DFT results

[r2SCAN] oxygen-vacancy–sulfur complex near the interface of an amorphous SiO₂ film on amorphous InGaZnO₄, distance from interface 1 into the amorphous InGaZnO₄: 0.8 Å (remark: one site in one model; one charge is only metastable; the passivant doesn't stay bonded at the defect; includes a wider rearrangement of the stack; an unsure charge correction; its depth differs with its charge; the same calculation in HSE06 missed its lab check): E(+6/+5) − EV, with EV of amorphous InGaZnO₄ = 3.04 eV
[r2SCAN] N_O near the a-Al₂O₃/a-InGaZnO₄ interface, d = 0.6 Å from interface 2 into a-InGaZnO₄, first shell 1 Al / 1 Ga / 1 In (remark: one site in one model; a metastable level in HSE06; the glass itself may hold the carrier; includes a wider rearrangement of the stack; not converged with the cell's size; an unsure charge correction; its depth differs with its charge; the same calculation in HSE06 missed its lab check): E(+5/+4) − EV, with EV of amorphous InGaZnO₄ = 0.99 eV